Calculated properties

an O adlayer on a monolayer Ir film atop W on Pt(111) under an imposed strain of +0.6% was studied in PET-MAD (a learned potential), where its adsorption energy ΔE_O at θ = 1/4 ML equals -2.37 eV, its adsorption energy of oxygen on increasing the coverage from 1/4 to 1/2 ML equals -1.94 eV, its differential O adsorption energy from 1/2 to 1 ML equals -0.946 eV and its ω⊥ of adsorbed O at θ = 1/4 ML equals 461 cm^-1.
Within HSE06 + spin-orbit coupling, an amorphous Ti0.50Si0.50 contact on Si (sample 23) with Sb in place of the Si atom at site 5 in the film (adjacent to 6 Ti and 2 Si) is found to have a segregation energy ΔE_seg vs. bulk of -0.31 eV and a shift in the Schottky barrier for electrons of 0.0537 eV.
a single phosphorus atom migrating along the O–Si⁴⁺–O linkage around site 36 (Si–O–Si angles 159° and 132°) at the model A Si(111)–SiO2 interface subjected to +3.0% strain was studied in PET-MAD (a learned potential), where its energy after the jump minus energy before equals 0.786 eV and its hopping barrier equals 1.71 eV.
the oxygen adlayer formed by exposing Ir(111) to 30 langmuirs of O2 at 200 K was studied in the mean of r2SCAN and BEEF-vdW, where its adsorption energy of the last O atoms added equals -1.26 eV and its average oxygen chemisorption energy equals -1.38 eV.
a Σ5(310) grain boundary in tungsten with chlorine replacing the host atom at the small-volume site was studied in PET-MAD (a learned potential), where its segregation energy normalised per defect equals -2.41 eV, its grain boundary energy equals -0.279 J m-2 and its excess free volume equals 1.50 Å.
the Cu Σ5(310) GB with interstitial S (site 1) and substitutional O (large-volume site) was studied in PET-MAD (a learned potential), where its segregation energy normalised per defect equals -0.802 eV, its grain boundary energy equals -0.327 J m-2 and its excess free volume equals 1.44 Å.
an oxygen adlayer on an Ag(111) slab strained by +2% was studied in PET-MAD (a learned potential), where its adsorption energy ΔE_O at θ = 1/4 ML equals -1.54 eV, its adsorption energy of oxygen on increasing the coverage from 1/4 to 1/2 ML equals -0.352 eV, its differential O adsorption energy from 1/2 to 1 ML equals 0.987 eV and its ω⊥ of adsorbed O at θ = 1/4 ML equals 344 cm^-1.
Within PET-MAD (a learned potential), the Σ3(111) GB in Cu with a vacancy at the large-volume site and S substituting for Cu at the small-volume site, in a 3× supercell is found to have a segregation energy normalised per defect of -0.207 eV, a grain boundary energy of 0.767 J m-2 and an excess free volume of 1.38 Å.
substitutional As on Si site 1, coordinated by 2 Ti and 4 Si, on the film side of the interface between Si and amorphous Ti0.50Si0.50 (wide sample 4) was studied in a tunnelling model on HSE06 + spin-orbit coupling, where its common logarithm of the specific contact resistance ρc in Ω·cm² equals -9.21.
Within PET-MAD (a learned potential), Se hopping along Si⁴⁺-N(for O)-Si⁴⁺ in amorphous SiO2, model B (across 1: Si-O-Si 114°) is found to have an energy after the jump minus energy before of 0.0315 eV and a hopping barrier of 0.849 eV.
P_Ge at the a-Ti0.33(Si,Ge)0.67/Si0.5Ge0.5 contact (plane 2, site 3, 1 Ge + 3 Si neighbours, sample 3) was studied in r2SCAN (VASP, relaxed), where its segregation energy ΔE_seg vs. bulk equals -0.73 eV, its shift in the Schottky barrier for electrons equals -0.584 eV and its ΔV on dopant incorporation equals -4.93 Å³.
Within HSE06 (our DFT code), oxygen on a monolayer of Al on Ag(111) is found to have an adsorption energy ΔE_O at θ = 1/4 ML of -4.04 eV, an adsorption energy of oxygen on increasing the coverage from 1/4 to 1/2 ML of -4.85 eV, a differential O adsorption energy from 1/2 to 1 ML of -5.76 eV and a change in work function at a coverage of 1/4 monolayer of 0.03 eV.
a substitutional gallium impurity at the a-Ti0.33(Si,Ge)0.67-on-Si0.5Ge0.5 contact (sample 3, atomic plane 3, Si site 1, first shell of 1 Ge and 3 Si) was studied in r2SCAN (VASP, unrelaxed, k points: 6), where its segregation energy ΔE_seg vs. bulk equals 0.204 eV and its shift in the Schottky barrier for electrons equals 0.612 eV.
Within PET-MAD (a learned potential, unrelaxed), In for Ge in plane 1 (site 4, with 2 Ni and 2 Ge as neighbours) at a contact of amorphous Ni0.50Ge0.50 on Ge, sample 3 is found to have a segregation energy ΔE_seg vs. bulk of 0.0102 eV.
silicon contacted by amorphous Zr0.50Si0.50 (sample 2) with As in place of Si at site 1 of plane 4 (4 neighboring Si atoms) was studied in r2SCAN (VASP, relaxed), where its segregation energy ΔE_seg vs. bulk equals -0.534 eV, its shift in the Schottky barrier for electrons equals -0.294 eV and its ΔV on dopant incorporation equals -4.76 Å³.
Within a tunnelling model on HSE06 + spin-orbit coupling, the Si/amorphous Ti0.62Si0.38 interface (sample 2) with S in place of Si at site 1 of layer 1 (neighboring atoms: 2 Ti and 5 Si) is found to have a common logarithm of the specific contact resistance ρc in Ω·cm² of -8.99.
an O adlayer on a monolayer Ti film atop Ir on Pt(111) under an imposed strain of +0.6% was studied in PET-MAD (a learned potential), where its adsorption energy ΔE_O at θ = 1/4 ML equals -6.95 eV, its adsorption energy of oxygen on increasing the coverage from 1/4 to 1/2 ML equals -6.70 eV, its differential O adsorption energy from 1/2 to 1 ML equals -6.01 eV and its ω⊥ of adsorbed O at θ = 1/4 ML equals 513 cm^-1.
Within CCSD(T) at the basis limit, H3Si-OH bond activation by insertion of InCl is found to have a prereactive complex binding energy of 39.16 kJ mol⁻¹, a ΔE‡_ins of 171.85 kJ mol⁻¹ and an energy of reaction of 91.82 kJ mol⁻¹.
H3Si-SnH3 bond activation by insertion of Al(SH) was studied in CCSD(T) (PySCF, jul-cc-pV(D+d)Z), where its ΔE‡_ins equals 89.05 kJ mol⁻¹, its energy of reaction equals -91.94 kJ mol⁻¹ and its S–T gap of the attacking species equals 226.71 kJ mol⁻¹.
the (10-12) grain boundary of ruthenium was studied in PET-MAD (a learned potential), where its grain boundary energy equals 0.738 J m-2 and its excess free volume equals 0.0822 Å.
Within PET-MAD (a learned potential, repeats: 2x2x1), oxygen diffusing along Si(2+)-NH-Si(4+), where NH replaces O, at the SiO2-on-Si(001) interface subjected to +1.5% strain (model B, across 22, Si-O-Si angle 151 degrees) is found to have a formation energy referenced to the atom in crystalline Si of 2.47 eV and a hopping barrier of 1.42 eV.
Within r2SCAN (our DFT code, relaxing), a Σ11(113) GB in Cu with interstitial C at site 1 and substitutional C at the expanded site (2× supercell) is found to have a segregation energy normalised per defect of -0.866 eV, a grain boundary energy of -0.949 J m-2, an excess free volume of 0.838 Å and a resistance-area product of 0.8591 fΩ m².
Al migration in charge state +1 along the O-Si⁴⁺-O path at the Si(110)/SiO2 interface under +1.5% strain (model E, around site 25, Si-O-Si angles 157° and 138°) was studied in r2SCAN (VASP, relaxed), where its formation energy (references: atom in bulk crystalline Si, host with the same charge) equals 1.12 eV and its energy after the jump minus energy before equals -0.221 eV.
Bi hopping along Si²⁺-O-Si³⁺ at a Si(001)/SiO2 interface, model B (across 24: Si-O-Si 152°) was studied in PET-MAD (a learned potential), where its formation energy referenced to the atom in crystalline Si equals 2.68 eV and its hopping barrier equals 0.732 eV.